PET-OMat-S (machine-learned potential) predicts that LaFeZn2 [P4/mmm] (remark: not the ground state; without LO-TO splitting) has a top zone-centre optical mode of 202 cm⁻¹.